DFT results

Crystal	Symmetry	System	Theory	Remark	Result
ordered Ba0.5Sr0.5O10	P422	uniaxial strain ε = +2% along [110]	PBE+D3(BJ)	doubtful	minimum distance from O to its nearest neighbors 1.232 Å
In2V2O3S3	C2	-	GGA-PBE	-	minimum distance from O to its nearest neighbors 1.891 Å; first-shell O bond distance (max.) 2.144 Å